Calculations on the asymmetric 33.6° grain boundary (-2 -13 5)/(-3 -3 2) (Σ33) in L12 Zr3Al with DFT-r2SCAN (remark: not checked against measurements; a lower structure may exist; may depend on the cell's size) yield a GBE of 0.96 J/m².

With DFT-r2SCAN, we obtain for the asymmetric 69° grain boundary (-3 -7 5)/(3 -1 11) in L10 TiAl (remark: not checked against measurements; sensitive to the k-points) a GBE of 1.25 J/m².

Calculations on the (42-61) twin grain boundary in WC-structured TaN with DFT-r2SCAN (remark: not checked against measurements) yield a GBE of 2.991 J/m² and a ΔV/A of 0.43 Å.